DFT results

Sc3Ga2Al2N7 (R-3m), on the lattice of Sc3In2Al2N7 by DFT-PBEsol -> lowest optical phonon at the zone centre (negative if imaginary) -115.7 cm⁻¹
HfVF₆ (Fm-3m, no. 225), on the lattice of HfNbF6 by DFT-PBEsol -> lowest optical phonon at the zone centre (negative if imaginary) 85.81 cm⁻¹
LaHCl₂ (R3m, no. 160) by optB88-vdW -> lowest optical phonon at the zone centre (negative if imaginary) 152.7 cm⁻¹
NaMnCl₃ (R-3, no. 148), +3% biaxial strain in the (11-20) plane by DFT-PBEsol -> lowest optical phonon at the zone centre (negative if imaginary) 78.46 cm⁻¹
Sr₂Mg₃O₅ (Immm, no. 71), +0.8% uniaxial strain along [001] by HISS -> lowest optical phonon at the zone centre (negative if imaginary) -90.65 cm⁻¹
ordered In₀.₅Ga₀.₅Sb (P-4m2, no. 115), +1.8% shear strain between [110] and [001] by DFT-r2SCAN -> lowest optical phonon at the zone centre (negative if imaginary) 38.06 cm⁻¹
NbSbP2O10 (P4mm), +0.8% biaxial strain in the (001) plane by DFT-PBEsol -> lowest optical phonon at the zone centre (negative if imaginary) -57.58 cm⁻¹
Sc2NiAl (P4/mmm) by vdW-DF2 -> lowest optical phonon at the zone centre (negative if imaginary) 117.7 cm⁻¹
MnPb (P2₁3, no. 198) by PET-OMat-S (machine-learned potential) -> lowest optical phonon at the zone centre (negative if imaginary) 23.19 cm⁻¹
Pt₅Sn (C2/m, no. 12) by DFT-r2SCAN -> lowest optical phonon at the zone centre (negative if imaginary) 60.35 cm⁻¹
Sc2SiGeTe6 (R3) by HSE06+D3(BJ) -> lowest optical phonon at the zone centre (negative if imaginary) 65.29 cm⁻¹
InAlCl6 (C2) by rVV10 -> lowest optical phonon at the zone centre (negative if imaginary) 76.20 cm⁻¹